* low-density a-InGaZnO4 model with ρ = 4.75 g·cm⁻³, In atom (with a share of the trapped electrons; neighbours O at 2.11, 2.21, 2.24 and 2.25 Å; nearest metal Zn at 2.58 Å; 1.52 Å from the defect) at an O vacancy (charge 0; the missing O was bonded to 1 In, 1 Ga and 1 Zn; nearest metals In at 1.5 Å, Zn at 1.7 Å, Ga at 2.7 Å, Zn at 2.9 Å and Zn at 3.5 Å): HSE06 on r2SCAN geometries (remark: such values missed their lab check, which had only other elements; a learned potential made the glass; includes a lasting rearrangement of the glass) quadrupole coupling C_Q of ¹¹⁵In -254 MHz, field-gradient asymmetry η 0.57